Calculated properties

HSE gives a RbMgCrBr6(11-20) slab (P312, trigonal) (thickness t = 6.6 Å) a largest single-site spin moment (m_max) of 2.949 Bohr magnetons. GGA-PBEsol gives Cs2ReFBr5 (I4mm, tetragonal) (remark: not the ground state) a largest single-site spin moment (m_max) of 1.510 Bohr magnetons. SOGGA11 gives spinel nickel germanate a largest single-site spin moment (m_max) of 1.595 Bohr magnetons. In the lab, it shows an ordered moment of 2.2 μB (spinel, for Ni, neutron diffraction). HISS predicts that the (111) surface of Tl2ReCl6 (Fm-3m) (11.2 Å film) (remark: not the ground state) has a largest single-site spin moment (m_max) of 2.169 Bohr magnetons.